{"compound": "CH3OH oxidative addition at Rh(Me-amd)(CO)2 forming RhH(Me-amd)(CH3O)(CO)2 in the gas phase", "system": "Me-amd: N,N'-dimethylacetamidinate", "method": "r2SCAN-D4//ωB97X-D3(BJ)", "remark": "the same calculation in ωB97M-V missed its lab check on activation energies", "activation enthalpy at 298 K (from separated reactants, singlet path) [kJ/mol]": 137.9}
{"compound": "formation of IrH(CH2CHCH2)(CH3)(CO)2 from Ir(CH2CHCH2)(CO)2 and CH4 by gas-phase oxidative addition", "method": "ωB97M-V//ωB97X-D3(BJ)", "remark": "this method missed its lab check on activation energies", "activation enthalpy at 298 K (from separated reactants, singlet path) [kJ/mol]": 126.4}
{"compound": "gas-phase oxygen transfer Rh(C2H4)2(acac) + N2O → RhO(C2H4)2(acac) + N2", "system": "acac: acetylacetonate", "method": "PW6B95-D3(BJ)//ωB97X-D3(BJ)", "remark": "the same calculation in ωB97M-V missed its lab check on activation energies; spin-contaminated; a far lower saddle may exist", "activation enthalpy at 298 K (from separated reactants, singlet path) [kJ/mol]": 177.2}
{"compound": "exchange reaction Nb(C2H5)F4(g) + Zn(C2H5)2(g) → Nb(C2H5)2F3(g) + Zn(C2H5)F(g)", "method": "r2SCAN-D4//ωB97X-D3(BJ)", "remark": "not checked against measurements; the saddle lies below the separated products", "activation enthalpy at 298 K (from separated reactants, singlet path) [kJ/mol]": -15.3}
{"compound": "gas-phase reaction of Hf(N(CH3)2)4 with H2O2 to form Hf(N(CH3)2)3(OOH) and HN(CH3)2", "method": "PW6B95-D3(BJ)//ωB97X-D3(BJ)", "remark": "the same calculation in ωB97M-V missed its lab check on activation energies; part of the path wasn't followed, so the barrier may be higher", "activation enthalpy at 298 K (from separated reactants, singlet path) [kJ/mol]": -51.3}
{"compound": "gas-phase silylation reaction Co(CH2CHCH2)(CO)3 + SiHCl3 → Co(SiCl3)(CO)3 + CH3CHCH2", "method": "ωB97M-V//ωB97X-D3(BJ)", "remark": "not checked against measurements; part of the path wasn't followed, so the barrier may be higher", "activation enthalpy at 298 K (from separated reactants, singlet path) [kJ/mol]": 64.5}
{"compound": "exchange reaction RhF6(g) + TiCl4(g) → RhClF5(g) + TiCl3F(g)", "method": "ωB97M-V//ωB97X-D3(BJ)", "remark": "not checked against measurements; the saddle lies below the separated products", "activation enthalpy at 298 K (from separated reactants, quartet path) [kJ/mol]": -81.3}
{"compound": "gas-phase abstraction SiH(N(CH3)2)3 + NH2 → Si(N(CH3)2)3 + NH3", "method": "ωB97M-V//ωB97X-D3(BJ)", "remark": "this method missed its lab check on activation energies", "activation enthalpy at 298 K (from separated reactants, doublet path) [kJ/mol]": 15.0}
{"compound": "the gas-phase protolysis Ga(C2H5)F2 + HF → GaF3 + C2H6", "method": "PW6B95-D3(BJ)//ωB97X-D3(BJ)", "remark": "the same calculation in ωB97M-V missed its lab check on activation energies", "activation enthalpy at 298 K (from separated reactants, singlet path) [kJ/mol]": 49.5}
{"compound": "protonolysis channel of the gas-phase NbCl5 + CH3C(O)OH reaction leading to Nb(CH3C(O)O)Cl4 + HCl", "method": "ωB97M-V//ωB97X-D3(BJ)", "remark": "this method missed its lab check on activation energies", "activation enthalpy at 298 K (from separated reactants, singlet path) [kJ/mol]": -10.4}
{"compound": "the gas-phase protolysis TaBr5 + HN(CH3)2 → Ta(N(CH3)2)Br4 + HBr", "method": "PBE0-D3(BJ)//ωB97X-D3(BJ)", "remark": "the same calculation in ωB97M-V missed its lab check on activation energies; part of the path wasn't followed, so the barrier may be higher", "activation enthalpy at 298 K (from separated reactants, singlet path) [kJ/mol]": 26.8}
{"compound": "exchange reaction RhCl3(g) + GeH4(g) → RhHCl2(g) + GeH3Cl(g)", "method": "PW6B95-D3(BJ)//ωB97X-D3(BJ)", "remark": "not checked against measurements; a ground state's spin is unsure", "activation enthalpy at 298 K (from separated reactants, triplet path) [kJ/mol]": -47.0}
{"compound": "exchange reaction TaH2(CH3O)3(g) + AlH3(g) → TaH3(CH3O)2(g) + AlH2(CH3O)(g)", "method": "PBE0-D3(BJ)//ωB97X-D3(BJ)", "remark": "not checked against measurements; the saddle lies below the separated products", "activation enthalpy at 298 K (from separated reactants, singlet path) [kJ/mol]": -116.8}
{"compound": "the gas-phase protolysis Ir(Me-amd)(CO)2 + HCOOH → Ir(HCOO)(CO)2 + HMe-amd", "system": "HMe-amd: N,N'-dimethylacetamidine, Me-amd: N,N'-dimethylacetamidinate", "method": "PW6B95-D3(BJ)//ωB97X-D3(BJ)", "remark": "the same calculation in ωB97M-V missed its lab check on activation energies; the saddle lies below the separated products", "activation enthalpy at 298 K (from separated reactants, singlet path) [kJ/mol]": 27.4}
{"compound": "protonolysis reaction GeCl4(g) + HBr(g) → GeBrCl3(g) + HCl(g)", "method": "r2SCAN-D4//ωB97X-D3(BJ)", "remark": "the same calculation in ωB97M-V missed its lab check on activation energies", "activation enthalpy at 298 K (from separated reactants, singlet path) [kJ/mol]": 112.0}
{"compound": "gas-phase silylation reaction CuI + SiH2Cl2 → Cu(SiHCl2) + HI", "method": "PBE0-D3(BJ)//ωB97X-D3(BJ)", "remark": "not checked against measurements; the saddle lies below the separated products", "activation enthalpy at 298 K (from separated reactants, singlet path) [kJ/mol]": 61.2}
{"compound": "exchange reaction Rh(CH2CHCH2)3(g) + GeH4(g) → RhH(CH2CHCH2)2(g) + GeH3CH2CHCH2(g)", "method": "PW6B95-D3(BJ)//ωB97X-D3(BJ)", "remark": "not checked against measurements; part of the path wasn't followed, so the barrier may be higher", "activation enthalpy at 298 K (from separated reactants, singlet path) [kJ/mol]": 91.6}
{"compound": "silylation Co(acac)2 + SiHCl3 → Co(SiCl3)(acac) + acacH in the gas phase", "system": "Hacac: acetylacetone (enol), acac: acetylacetonate", "method": "PBE0-D3(BJ)//ωB97X-D3(BJ)", "remark": "not checked against measurements; the saddle lies below the separated products", "activation enthalpy at 298 K (from separated reactants, quartet path) [kJ/mol]": 116.1}
{"compound": "the gas-phase protolysis Si(CH3)2(OCH3)2 + CH3OH → Si(CH3)(OCH3)3 + CH4", "method": "CCSD(T)//ωB97X-D3(BJ)", "remark": "the same calculation in ωB97M-V missed its lab check on activation energies", "activation enthalpy at 298 K (from separated reactants, singlet path) [kJ/mol]": 165.2}
{"compound": "exchange reaction WO2Cl2(g) + GeH4(g) → WH(O)2Cl(g) + GeH3Cl(g)", "method": "CCSD(T)//ωB97X-D3(BJ)", "remark": "not checked against measurements; its basis overbinds saddles with such heavy atoms, so the barrier is probably too low", "activation enthalpy at 298 K (from separated reactants, singlet path) [kJ/mol]": 117.3}
{"compound": "gas-phase protolysis of nickel acetylacetonate, Ni(acac)2, by HI to give Ni(acac)I + Hacac (enol)", "system": "Hacac: acetylacetone (enol), acac: acetylacetonate", "method": "PBE0-D3(BJ)//ωB97X-D3(BJ) (ωB97X-V for some structures)", "remark": "the same calculation in ωB97M-V missed its lab check on activation energies; the saddle lies below the separated products; a ground state's spin is unsure", "activation enthalpy at 298 K (from separated reactants, triplet path) [kJ/mol]": -24.1}
{"compound": "gas-phase reaction CoCp(CO)2 + Si(OH)(OSiH3)3 → Co(OH)(CO)2 + Si(OSiH3)3(cyclo[CHCHCHCHCH])", "system": "second reactant: a molecular model of a lone silanol; surface modeled: silica", "method": "ωB97M-V//ωB97X-D3(BJ)", "remark": "not checked against measurements; the saddle lies below the separated products; another of the model's groups binds in the highest saddle, which may lie too low", "activation enthalpy at 298 K (from separated reactants, triplet path) [kJ/mol]": 136.6}
{"compound": "insertion YCl3(g) + SiF2(g) → Y(SiClF2)Cl2(g)", "method": "ωB97M-V//ωB97X-D3(BJ)", "remark": "this method missed its lab check on activation energies", "activation enthalpy at 298 K (from separated reactants, singlet path) [kJ/mol]": -17.9}
{"compound": "protonolysis reaction TaHCl4(g) + H2(g) → TaH2Cl3(g) + HCl(g)", "method": "CCSD(T)//ωB97X-D3(BJ)", "remark": "the same calculation in ωB97M-V missed its lab check on activation energies; its basis overbinds saddles with such heavy atoms, so the barrier is probably too low", "activation enthalpy at 298 K (from separated reactants, singlet path) [kJ/mol]": 133.9}
{"compound": "gas-phase abstraction Ru(CH2CHCH2)2(cod) + H → Ru(cyclo[CH2CH2CHCHCH2CHCHCH])(CH2CHCH2)2 + H2", "system": "cod: 1,5-cyclooctadiene", "method": "ωB97M-V//ωB97X-D3(BJ)", "remark": "this method missed its lab check on activation energies", "activation enthalpy at 298 K (from separated reactants, doublet path) [kJ/mol]": 15.3}
{"compound": "O-atom transfer Ru(CO)3(g) + N2O(g) → RuO(CO)3(g) + N2(g)", "method": "r2SCAN-D4//ωB97X-D3(BJ)", "remark": "the same calculation in ωB97M-V missed its lab check on activation energies; spin-contaminated; a far lower saddle may exist", "activation enthalpy at 298 K (from separated reactants, singlet path) [kJ/mol]": -7.9}
{"compound": "gas-phase addition MoO2(acac)2 + SiH4 → Mo(SiH3O)(acac)2(OH)", "system": "acac: acetylacetonate", "method": "r2SCAN-D4//ωB97X-D3(BJ) (ωB97X-V for some structures)", "remark": "not checked against measurements", "activation enthalpy at 298 K (from separated reactants, singlet path) [kJ/mol]": 103.0}
{"compound": "gas-phase abstraction Ru(EtCp)2 + F → Ru(cyclo[C(CHCH3)CHCHCHCH])(EtCp) + HF", "method": "ωB97M-V//ωB97X-D3(BJ)", "remark": "this method missed its lab check on activation energies", "activation enthalpy at 298 K (from separated reactants, doublet path) [kJ/mol]": -120.9}
{"compound": "gas-phase abstraction Ti(N(CH3)2)2Cl2 + CH3 → Ti(CH3NCH2)(N(CH3)2)Cl2 + CH4", "method": "PBE0-D3(BJ)//ωB97X-D3(BJ)", "remark": "the same calculation in ωB97M-V missed its lab check on activation energies", "activation enthalpy at 298 K (from separated reactants, doublet path) [kJ/mol]": 15.8}
{"compound": "gas-phase abstraction Rh(EtCp)(CO)2 + H → Rh(cyclo[C(CH2CH2)CHCHCHCH])(CO)2 + H2", "method": "ωB97M-V//ωB97X-D3(BJ)", "remark": "this method missed its lab check on activation energies", "activation enthalpy at 298 K (from separated reactants, doublet path) [kJ/mol]": 40.5}
{"compound": "the gas-phase insertion WH2Cp2 + SiHCl → WH(SiH2Cl)Cp2", "method": "PBE0-D3(BJ)//ωB97X-D3(BJ)", "remark": "the same calculation in ωB97M-V missed its lab check on activation energies", "activation enthalpy at 298 K (from separated reactants, singlet path) [kJ/mol]": -52.2}
{"compound": "the gas-phase protolysis Hf(CH3O)4 + CH3CH2OH → Hf(CH3CH2O)(CH3O)3 + CH3OH", "method": "ωB97M-V//ωB97X-D3(BJ)", "remark": "this method missed its lab check on activation energies; the saddle lies below the separated products", "activation enthalpy at 298 K (from separated reactants, singlet path) [kJ/mol]": -22.0}